When Cu2HgSe4Sn (I-42m) is measured, the band gap is 0.17 eV (tetragonal). stannite-type Cu<sub>2</sub>HgSe<sub>4</sub>Sn was studied in DFT-HSE06, where its theoretical VBM–CBM gap equals 0.32 eV.
Within DFT-PBEsol, tetragonal ordered Cs<sub>0.5</sub>Rb<sub>0.5</sub>CaAs (P4mm) is found to have a theoretical VBM–CBM gap of 1.29 eV.